Calculated properties

- GaInSe₃TeZn (No. 1), neutral Te-on-Se antisite (Te_Se) (site 3 of 3), 35-atom simulation cell: GW (G0W0 from r2SCAN) computed max. energy gap near E_F 2.040 eV, computed gap between the highest occupied and lowest unoccupied levels 2.040 eV
- NdAl3B4O12 (R32), neutral Al vacancy, 40-atom cell: TASK (remark: doubtful) net spin magnetic moment per cell 6.503 μB, highest spin moment of any atom 2.704 μB